Calculations on the first transition state in the aqueous cleavage of the Ti-O bond of Ti(OSiH3)2(OH)-OSiH3 (a cluster model of a silicate of Ti) by HCl (3 further explicit waters, etchant at 1 mol/L, its parts already together, a path on which the metal first binds the new group; at this point: Ti-Cl forms) with B3LYP-D4/C-PCM yield a Ti-O bond distance (bond to the leaving group) of 2.208 Å, an imaginary-mode frequency νi (magnitude) of 166 cm-1, a titanium–chlorine separation along the forming bond of 3.008 Å and a bond angle between the attacking and departing groups of 87 °.
With B3LYP-D4/C-PCM, we obtain for the transition state for anionic OH⁻ cleavage of the Ti-O bond in the TiO2 model cluster Ti(OH)F2-OTi(OH)3, in aqueous solution (3 further explicit waters, etchant at 1 mol/L, hydrolysis; at this point: Ti-O breaks) a Ti-O bond distance (bond to the leaving group) of 2.886 Å and an imaginary-mode frequency νi (magnitude) of 88 cm-1.
Calculations on the transition state in the aqueous cleavage of the Ti-O bond of TiF3-OSi(OH)3 (a cluster model of a silicate of Ti) by OH⁻ (3 further explicit waters, etchant at 1 mol/L, hydrolysis; at this point: Ti-O breaks) with B3LYP-D4/C-PCM yield a Ti-O bond distance (bond to the leaving group) of 2.746 Å and an imaginary-mode frequency νi (magnitude) of 34 cm-1.
With ωB97X-D3(BJ), we obtain for the gas-phase protolysis Ti(N(CH3)2)3Cp + HCOOH → Ti(N(CH3)2)2(HCOO)Cp + HN(CH3)2 a new Ti–O bond length in the first product of 2.19 Å, a MBO of the newly formed Ti–O bond in product 1 of 1.03, a Hirshfeld stockholder charge on the first product's titanium atom of 0.43 e, a length of the newly formed H–N bond in the second product of 1.01 Å and a Mayer bond order between the newly bonded H and N atoms in the second product of 0.98.
Calculations on the transition state in the aqueous cleavage of the Ti-O bond of Ti(OSiH3)2(OH)-OSiH3 (a cluster model of a silicate of Ti) by OH⁻ (3 further explicit waters, etchant at 1 mol/L, hydrolysis; at this point: Ti-O breaks) with B3LYP-D4/C-PCM yield a Ti-O bond distance (bond to the leaving group) of 2.872 Å and an imaginary-mode frequency νi (magnitude) of 56 cm-1.
With B3LYP-D4/C-PCM, we obtain for the fifth transition state in the aqueous cleavage of the Ti-O bond of TiF3-OSi(OH)3 (a cluster model of a silicate of Ti) by H2O2 (keeping its O-O bond) (3 further explicit waters, etchant at 1 mol/L, a path on which the metal first binds the new group; at this point: Ti-O breaks) a Ti-O bond distance (bond to the leaving group) of 2.760 Å and an imaginary-mode frequency νi (magnitude) of 53 cm-1.